| formula | system | theory | energy relative to the R3m structure [meV/atom] |
|---|---|---|---|
| moissanite-6H (carborundum) | P63mc (form 1) before relaxation | GFN1-xTB (tight binding) | 2.02 |